Calculated properties

r²SCAN predicts that Hf2 Pd1 Tc1 (#225) has an E_form of -0.63 eV atom⁻¹.
DFT-LDA predicts that Ge4 Hf1 Mn4 Nb3 (#189) has an E_form of -0.41 eV atom⁻¹.
r2SCAN+rVV10 gives Nb2 Te5 Zn2 (#1) an E_form of -0.49 eV atom⁻¹.
r2SCAN+rVV10 gives K2PtCl6-type Rb2ZrI6 an E_form of -1.40 eV atom⁻¹.
r²SCAN gives Al3 C2 (#164) (without spin polarization) an E_form of -0.18 eV atom⁻¹.
r²SCAN gives C1 N2 Ti2 V1 (#139) an E_form of -1.47 eV atom⁻¹.
r2SCAN+U gives NbV2O6 (P1) an E_form of -2.64 eV atom⁻¹.
r²SCAN predicts that ordered Sc0.5In0.5N (#164) (without spin polarization) has an E_form of -1.04 eV atom⁻¹.
r²SCAN predicts that C3 V4 (#139) has an E_form of -0.55 eV atom⁻¹.
r²SCAN gives Lu2 O5 Zn2 (#58) an E_form of -2.80 eV atom⁻¹.
r2SCAN+rVV10 predicts that Ga1 Ni1 Te2 (#139) has an E_form of -0.11 eV atom⁻¹.
r²SCAN predicts that GaNbWO6 (Pbcn) has an E_form of -2.31 eV atom⁻¹.
HSE gives Ag2 O4 W1 (#1) an E_form of -1.24 eV atom⁻¹. When Ag2 O4 W1 (phase not stated) is measured, the formation enthalpy is -221.2 kcal/mol (298 K).
r2SCAN+rVV10 gives Cu1 Hf1 Ta1 Te5 (#11) an E_form of -0.55 eV atom⁻¹.
r²SCAN gives ZrMn2Fe6 (I41/amd) an E_form of 0.00 eV atom⁻¹.
r²SCAN predicts that In1 Zn2 Zr2 (#127) (without spin polarization) has an E_form of -0.39 eV atom⁻¹.